compound	case	method	remark	core-level W 4f7/2 binding energy (from the Fermi level, calibrated to one measured line) [eV]	core-level W 4f7/2 binding-energy shift (relative to the substrate's own line) [eV]
pristine W(110)	surface W atom (bonded to 10 W, and to 2 C of the adsorbate; level with the adsorbate-free surface's top heavy atom; one of 2 alike) beside intact adsorbed HfCp(NMe2)3, at a coverage of 0.88/nm²	RPBE ΔSCF on r²SCAN+rVV10 geometries	its lab check passed, but had no case like this; partly dissociated, with a bond stretched by over 18%	31.02	-0.37